InGaV2O6 (space group C2/m)
functional: PET-OMat, harmonic, on a structure that the potential relaxed and DFT didn't
lowest zone-center optical phonon frequency (MLIP, imaginary shown as negative): 64 1/cm
ML-potential frequency of the top Gamma-point phonon excluding the LO shift: 688 1/cm
lowest vibrational wavenumber among modes that double the unit cell (machine-learned force field, negative when imaginary): 33 1/cm
frequency of the most unstable phonon mode with a machine-learned interatomic potential (negative, or 0 if all modes are stable): 0 1/cm
upper limit of the phonon spectrum predicted by an ML potential: 688 1/cm
average vibrational frequency calculated with a machine-learned force field: 357 1/cm

Bi8Ni12O37 (space group P23)
functional: a learned potential, harmonic, on a structure that the potential relaxed and DFT didn't
lowest zone-center optical phonon frequency (MLIP, imaginary shown as negative): -40 1/cm
ML-potential frequency of the top Gamma-point phonon excluding the LO shift: 684 1/cm
lowest vibrational wavenumber among modes that double the unit cell (machine-learned force field, negative when imaginary): -61 1/cm
frequency of the most unstable phonon mode with a machine-learned interatomic potential (negative, or 0 if all modes are stable): -61 1/cm
upper limit of the phonon spectrum predicted by an ML potential: 689 1/cm

Sn2SiO6 (space group P21)
functional: PET-MAD, harmonic, on a structure that the potential relaxed and DFT didn't
lowest zone-center optical phonon frequency (MLIP, imaginary shown as negative): 43 1/cm
ML-potential frequency of the top Gamma-point phonon excluding the LO shift: 1157 1/cm
lowest vibrational wavenumber among modes that double the unit cell (machine-learned force field, negative when imaginary): 15 1/cm
frequency of the most unstable phonon mode with a machine-learned interatomic potential (negative, or 0 if all modes are stable): 0 1/cm
upper limit of the phonon spectrum predicted by an ML potential: 1166 1/cm
average vibrational frequency calculated with a machine-learned force field: 442 1/cm

SrAg3GaSe4 (space group I222)
functional: PET-MAD, harmonic, on a structure that the potential relaxed and DFT didn't
lowest zone-center optical phonon frequency (MLIP, imaginary shown as negative): 41 1/cm
ML-potential frequency of the top Gamma-point phonon excluding the LO shift: 243 1/cm
lowest vibrational wavenumber among modes that double the unit cell (machine-learned force field, negative when imaginary): -9 1/cm
frequency of the most unstable phonon mode with a machine-learned interatomic potential (negative, or 0 if all modes are stable): -9 1/cm
upper limit of the phonon spectrum predicted by an ML potential: 248 1/cm

LuGa3O6 (space group P42/nmc)
functional: PET-MAD, harmonic, on a structure that the potential relaxed and DFT didn't
lowest zone-center optical phonon frequency (MLIP, imaginary shown as negative): -69 1/cm
ML-potential frequency of the top Gamma-point phonon excluding the LO shift: 694 1/cm
lowest vibrational wavenumber among modes that double the unit cell (machine-learned force field, negative when imaginary): -47 1/cm
frequency of the most unstable phonon mode with a machine-learned interatomic potential (negative, or 0 if all modes are stable): -69 1/cm
upper limit of the phonon spectrum predicted by an ML potential: 724 1/cm

MoNi4P (space group P21/m)
functional: PET-OMat, harmonic, on a structure that the potential relaxed and DFT didn't
lowest zone-center optical phonon frequency (MLIP, imaginary shown as negative): 55 1/cm
ML-potential frequency of the top Gamma-point phonon excluding the LO shift: 399 1/cm
lowest vibrational wavenumber among modes that double the unit cell (machine-learned force field, negative when imaginary): 27 1/cm
frequency of the most unstable phonon mode with a machine-learned interatomic potential (negative, or 0 if all modes are stable): 0 1/cm
upper limit of the phonon spectrum predicted by an ML potential: 413 1/cm
average vibrational frequency calculated with a machine-learned force field: 215 1/cm

SrNbVO6 (space group P21/c)
functional: PET-MAD, harmonic, on a structure that the potential relaxed and DFT didn't
lowest zone-center optical phonon frequency (MLIP, imaginary shown as negative): 62 1/cm
ML-potential frequency of the top Gamma-point phonon excluding the LO shift: 996 1/cm
lowest vibrational wavenumber among modes that double the unit cell (machine-learned force field, negative when imaginary): 35 1/cm
frequency of the most unstable phonon mode with a machine-learned interatomic potential (negative, or 0 if all modes are stable): 0 1/cm
upper limit of the phonon spectrum predicted by an ML potential: 996 1/cm
average vibrational frequency calculated with a machine-learned force field: 361 1/cm

CuIn2Ge2N5 (space group Cmc21)
functional: PET-MAD, harmonic, on a structure that the potential relaxed and DFT didn't
lowest zone-center optical phonon frequency (MLIP, imaginary shown as negative): 65 1/cm
ML-potential frequency of the top Gamma-point phonon excluding the LO shift: 848 1/cm
lowest vibrational wavenumber among modes that double the unit cell (machine-learned force field, negative when imaginary): 44 1/cm
frequency of the most unstable phonon mode with a machine-learned interatomic potential (negative, or 0 if all modes are stable): 0 1/cm
upper limit of the phonon spectrum predicted by an ML potential: 861 1/cm
average vibrational frequency calculated with a machine-learned force field: 384 1/cm

NdPd3H4 (space group P63/mmc)
functional: PET-OMat, harmonic, on a structure that the potential relaxed and DFT didn't
lowest zone-center optical phonon frequency (MLIP, imaginary shown as negative): 82 1/cm
ML-potential frequency of the top Gamma-point phonon excluding the LO shift: 1147 1/cm
lowest vibrational wavenumber among modes that double the unit cell (machine-learned force field, negative when imaginary): -24 1/cm
upper limit of the phonon spectrum predicted by an ML potential: 1147 1/cm

bismuth trioxide (space group P21/c)
functional: a learned potential, harmonic, on a structure that the potential relaxed and DFT didn't
lowest zone-center optical phonon frequency (MLIP, imaginary shown as negative): 32 1/cm
ML-potential frequency of the top Gamma-point phonon excluding the LO shift: 588 1/cm
lowest vibrational wavenumber among modes that double the unit cell (machine-learned force field, negative when imaginary): -52 1/cm
frequency of the most unstable phonon mode with a machine-learned interatomic potential (negative, or 0 if all modes are stable): -52 1/cm
upper limit of the phonon spectrum predicted by an ML potential: 609 1/cm

BaCaSn2Sb4 (space group P21/m)
functional: PET-MAD, harmonic, on a structure that the potential relaxed and DFT didn't
lowest zone-center optical phonon frequency (MLIP, imaginary shown as negative): 22 1/cm
ML-potential frequency of the top Gamma-point phonon excluding the LO shift: 186 1/cm
lowest vibrational wavenumber among modes that double the unit cell (machine-learned force field, negative when imaginary): 11 1/cm
frequency of the most unstable phonon mode with a machine-learned interatomic potential (negative, or 0 if all modes are stable): 0 1/cm
upper limit of the phonon spectrum predicted by an ML potential: 188 1/cm
average vibrational frequency calculated with a machine-learned force field: 101 1/cm

Zn3In2N4 (space group P3m1)
functional: PET-MAD, harmonic, on a structure that the potential relaxed and DFT didn't
lowest zone-center optical phonon frequency (MLIP, imaginary shown as negative): 3 1/cm
ML-potential frequency of the top Gamma-point phonon excluding the LO shift: 772 1/cm
lowest vibrational wavenumber among modes that double the unit cell (machine-learned force field, negative when imaginary): -1 1/cm
upper limit of the phonon spectrum predicted by an ML potential: 772 1/cm